Calculated properties

amorphous Hf70Sr19Zr11 oxide by r²SCAN+rVV10 (remark: a learned potential made the glass; this method failed its lab check; its conductivities tend to be low) => thermal conductivity at 600 K from Allen-Feldman theory 0.871 W/mK
amorphous antimony-tellurium-sulfur (24 at.% Sb, 26 at.% Te and 50 at.% S) by r²SCAN+rVV10 (remark: a learned potential made the glass; this method failed its lab check; its conductivities tend to be low) => harmonic Allen-Feldman heat conductivity at 300 K 0.172 W/mK, heat diffusivity at 300 K 0.129 mm²/s
amorphous Si30.4Sr8.1La4.3O21.2N36.1 by r²SCAN+rVV10 (remark: a learned potential made the glass) => electronic dielectric constant 3.70, static permittivity εs 11.6
amorphous SiO2, substitutional Cd on the Si site (Cd_Si), ⟨…⟩ over sites by hybrid DFT (HSE06) (remark: this method missed its lab check; a learned potential made the glass; HSE06 spreads holes too much in silica) => Et − EV, vertical transition -1 → 0 1.16 eV, vertical charge transition level below the CBM, charge -1 to 0 6.33 eV, Et − EV, vertical transition -1 → -2 5.86 eV, vertical charge transition level below the CBM, charge -1 to -2 1.63 eV, Et − EV, vertical transition -2 → -1 2.54 eV, vertical charge transition level below the CBM, charge -2 to -1 4.95 eV